Simulation summary

the second intermediate in the aqueous cleavage of the Ta-N bond of TaO(OH)2-NHTaO(OH)2 (a cluster model of the oxidised surface of a nitride of Ta) by H2O2 (keeping its O-O bond), 3 further explicit waters, etchant at 1 mol/L, a path on which the metal first binds the new group; at this point: with the bond whole and a new group other than water on the metal by ωB97M-V/SMD//B3LYP-D4 -> Ta-N Wiberg bond order (bond to the leaving group) 0.37, intrinsic atomic orbital charge on the central Ta 1.95 e, intrinsic atomic orbital charge on the leaving N -0.95 e
NH2/NH-terminated amorphous Si3N4 (4.3 NH2/nm², 4.3 NH/nm²), reaction [C6H4N3]* + Ru(EtCp)2 → EtCp* + [C6H4N3]Ru(EtCp) (Ru(EtCp)2 = bis(ethylcyclopentadienyl)ruthenium) at a full inhibitor layer of benzotriazole (bound by benzotriazole + NH2* → C6H4N3* + NH3; 3.4 per nm²), less one molecule per cell,, in-plane cell area 1.16 nm², pressure of the gas 10 Pa by transition-state theory on ωB97M-V//r²SCAN+rVV10 (remark: not checked against measurements; from a constrained structure, not a true saddle; its edge-sharing tetrahedra may be unusually reactive; one patch of a glass that a learned potential made; the final products' energy is unknown; the slab has a lower form; with estimated vibrations) -> log10 of the net rate per site in s⁻¹, ignoring competing reactions (150 °C) -53.3, log10 of the net rate per site in s⁻¹, ignoring competing reactions (250 °C) -42.8, log10 of the net rate per site in s⁻¹, ignoring competing reactions (350 °C) -36.2
SiH2N(CH3)2 on the Sc/Si-terminated ScSi(010) surface (c < a < b setting) by RPBE//rev-vdW-DF2 (remark: the same calculation in rev-vdW-DF2 missed its lab check; the program warned about an electronic state) -> formation energy (against CH4(g), NH3(g), SiH4(g) and H2(g)) 1.46 eV
gas-phase reaction AlH(CH3)2 → AlH(CH3) + CH3 by rev-vdW-DF2//PBE0-D3(BJ) (remark: not checked against measurements) -> reaction enthalpy at 298 K 329.2 kJ/mol
adsorbed Si2H6 + adsorbed Cl → adsorbed SiH3SiH2 + adsorbed HCl on Ru/Si-terminated CsCl-type RuSi(110) by optB88-vdW//rev-vdW-DF2 (remark: not checked against measurements; an adsorbate has partly split; a bond is so stretched that an adsorbate may be little more than its pieces) -> reaction energy (each species adsorbed separately) 0.82 eV
gas-phase dissociative ionization e⁻ + PH2Ph → PH2 + Ph⁺ + 2 e⁻ by r²SCAN-D4//ωB97X-D3(BJ) (remark: not checked against measurements) -> thermochemical threshold energy at 0 K 11.44 eV
abstraction reaction SiH3N(CH3)2 + CH3 → SiH2N(CH3)2 + CH4 in the gas phase by transition-state theory with Eckart tunneling on PBE0-D3(BJ)//ωB97X-D3(BJ) -> log10 of the rate constant in cm³ molecule⁻¹ s⁻¹ (100 °C, high-pressure limit) -14.4, log10 of the rate constant in cm³ molecule⁻¹ s⁻¹ (200 °C, high-pressure limit) -14.0, log10 of the rate constant in cm³ molecule⁻¹ s⁻¹ (300 °C, high-pressure limit) -13.7, log10 of the rate constant in cm³ molecule⁻¹ s⁻¹ (400 °C, high-pressure limit) -13.5
amorphous SiO2 surface with an OH density of 4.1 nm⁻², reaction O-H* + MoO2Br2 → O-MoO2Br* + HBr, in-plane cell area 1.45 nm², pressure of the gas 10 Pa by transition-state theory on HSE06-D3(BJ)//r²SCAN+rVV10 (remark: not checked against measurements; one patch of a glass that a learned potential made; the slab has a lower form) -> Arrhenius activation energy of desorption of the gaseous product (250 °C) 0.32 eV, log10 of the rate constant of desorption of the gaseous product in s⁻¹ (250 °C) 11.8
gas-phase reaction Sn(NHMe)4 → SnH(NHMe)3 + HN=CH2 by PBE0-D3(BJ) (remark: not checked against measurements) -> activation enthalpy at 298 K (one step) 224.4 kJ/mol, activation entropy at 298 K and 1 bar (one step) -8 J/(mol K)
an isolated pair of neutral Ge and Br atoms, lowest electronic state found, head-on collision, by centre-of-mass energy by scalar-relativistic ωB97M-V (remark: not checked against measurements) -> distance of closest approach (at 1 eV) 1.760 Å, distance of closest approach (at 3 eV) 1.689 Å, distance of closest approach (at 10 eV) 1.537 Å, distance of closest approach (at 30 eV) 1.327 Å, distance of closest approach (at 100 eV) 1.052 Å, distance of closest approach (at 300 eV) 0.816 Å
bare TiN(100) slab, reaction RuCp2 → C10H9Ru* + H* (by C-H scission, on the surface's metal atoms; RuCp2 = bis(cyclopentadienyl)ruthenium) at a full inhibitor layer of bis(dimethylamino)dimethylsilane (bound by SiMe2(NMe2)2 → SiC4H12N* + C2H6N*; 1.1 per nm²), less one molecule per cell,, 1.78 nm² periodic slab model by optB88-vdW//r²SCAN+rVV10 (remark: not checked against measurements; an unconfirmed saddle) -> transition-state energy (relative to the separated reactants) 0.15 eV, activation barrier (from the adsorbed state) 1.03 eV, shift of the transition-state energy by the inhibitor (inhibited less uninhibited surface, each at its best site) -0.53 eV
amorphous HfO2 (6.7 F nm⁻²), ligand transfer F* + SiCl4 → Cl* + SiFCl3, which hands Cl to a top Hf atom (originally bonded to 5 F and 1 O), in-plane supercell area: 1.19 nm2 by ωB97M-V//r²SCAN+rVV10 (remark: r2SCAN+rVV10 missed its lab check on barriers; one patch of a glass that a learned potential made; the surface is metastable, as it has a lower form) -> activation barrier (from the adsorbed state) 0.81 eV, transition-state energy (relative to the separated reactants) 0.12 eV, reverse barrier (from the adsorbed products) 0.80 eV, overall barrier (largest rise from any state to a later one, desorption included) 0.81 eV
aqueous reaction in which ethaneperoxoic acid oxidizes SiH3-H at its Si–H bond, etchant conc. 1 M, single-step oxidation, 3 added explicit H₂O by ωB97M-V/SMD//B3LYP-D4 (remark: this method missed its lab check) -> Gibbs energy of the reactant complex relative to the separated reactants (25 °C) 22.3 kJ/mol, Gibbs energy of the transition state relative to the separated reactants (Si-O forms, H-O forms, Si-H breaks, O-O breaks and H transfer, 25 °C) 136.9 kJ/mol, Gibbs energy of the product complex relative to the separated reactants (25 °C) -398.4 kJ/mol
Al(CH3)Br on W(110) by optB88-vdW//rev-vdW-DF2 (remark: the same calculation in rev-vdW-DF2 missed its lab check; a bond is so stretched that an adsorbate may be little more than its pieces; some starts fell apart, so it may be short-lived) -> formation energy (against Al(s), HBr(g), CH4(g) and H2(g)) -2.74 eV
bare Ru(0001) surface, C atom (bonded to H and 2 O) of intact adsorbed HCOOH, θ = 0.99 nm⁻² by r²SCAN ΔSCF on r²SCAN+rVV10 geometries (remark: not checked against measurements; at best metastable, as a reacted form is lower) -> core-level C 1s binding-energy shift (relative to C bonded to H and 2 O in gaseous HCOOH, after adding the adsorbate-free surface's work function) -3.25 eV, initial-state part of the C 1s shift (relative to C bonded to H and 2 O in gaseous HCOOH, after adding the adsorbate-free surface's work function) 1.39 eV, final-state (screening) part of the C 1s shift (relative to C bonded to H and 2 O in gaseous HCOOH, after adding the adsorbate-free surface's work function) -4.64 eV
Si(110), with one H on each top Si atom, gain peak (mostly the antisymmetric deformation of CH3 bonded to Si) in the infrared difference spectrum (after less before, reacting groups only, field normal to the surface, 20 cm-1 line width) of the step Si-H* + SiMe3(NMe2) → Si-SiMe3* + HNMe2, 1.3 nm² cell by r²SCAN+rVV10 (remark: the product may have lower forms) -> harmonic wavenumber 1452 cm-1
splitting of AlH(N(CH3)3)* into AlH* and N(CH3)3* on the Al/Rh termination of RhAl(110) by harmonic transition-state theory on optB88-vdW//rev-vdW-DF2 (remark: the same calculation in rev-vdW-DF2 missed its lab check on barriers; further bonds break past the saddle) -> log10 of the forward rate constant in s⁻¹ (200 °C) 2.8, log10 of the forward rate constant in s⁻¹ (300 °C) 4.8, log10 of the forward rate constant in s⁻¹ (400 °C) 6.2, log10 of the backward rate constant in s⁻¹ (300 °C, per site at unit coverages) 5.9
substitutional O at an inner S site in a freestanding TiS3 monolayer by r²SCAN+rVV10 (remark: not checked against measurements) -> formation energy when neutral (from O2 gas and α-S) -1.57 eV
amorphous InGaZnO4 (cooled at 270 K/ps), In atom (neighbours O at 2.02, 2.03, 2.04 and 2.06 Å; nearest metal In at 3.14 Å; 2.27 Å from the defect) at an O vacancy (charge +2; the missing O was bonded to 2 In, 1 Ga and 1 Zn; nearest metals In at 2.3 Å, Zn at 2.5 Å, In at 3.0 Å, Ga at 3.3 Å and Ga at 3.4 Å) by r2SCAN (remark: such values missed their lab check, which had only other elements; a learned potential made the glass; includes a lasting rearrangement of the glass; the sign means little, as η is near 1) -> quadrupole coupling C_Q of ¹¹⁵In 309 MHz, field-gradient asymmetry η 0.91
O(2×1)/Mo(110) with threefold-hollow adsorption at θ_O = 0.5, surface Mo atom (bonded to O and 10 Mo, and to O of the adsorbate; 1.1 Å below the adsorbate-free surface's top heavy atom; one of 2 alike) beside reacted SiMe3(OEt) (split into C3H9Si (on O) and C2H5O (on Mo)), θ = 0.89 nm⁻² by r²SCAN on r²SCAN+rVV10 geometries (remark: other products may be lower) -> Bader charge of Mo (ground state) 0.56 e, Bader charge of Mo (with the core hole, counting its charge) 0.12 e
tetragonal HfSiO4 (space group No. 141), H-vacancy pair (H_{i}–V_{O}), energetically preferred configuration in each charge state by r2SCAN (remark: not checked against measurements) -> relaxation volume (charge -2, Fermi level at the valence band top) 1.9 Å³, relaxation volume (charge -2, Fermi level at the conduction band bottom) -6.0 Å³
CH3CF2CH3 → CH3CFCH3 + F (gas phase), parent molecule: 2,2-difluoropropane by B2GP-PLYP-D3(BJ)//ωB97X-D3(BJ) (remark: not checked against measurements) -> bond dissociation energy at 0 K 5.11 eV
hexagonal TaN (space group No. 187), vacancy-mediated migration of Ag, on the Ta sublattice, in a pair with one Ta vacancy by PBEsol on r²SCAN geometries (remark: not checked against measurements) -> solute-vacancy binding energy (positive if they attract) 0.61 eV
reaction Ni(acac)* + O* → Ni* + CH3C(O)2CHC(CH3)O* on Ni(111), acac: acetylacetonate by rev-vdW-DF2 (remark: this method puts whole depositions too far uphill) -> reaction energy (each species adsorbed separately) 1.40 eV